SnSe2 (tin(IV) selenide) [P6222, #180] by HSE06 -> calculated smallest valence-to-conduction band gap at the same k-point 0.890 eV; vs experiment: SnSe2 (CdI2 type (C6), P-3m1): smallest direct gap = 1.62 eV (direct transition, optical absorption)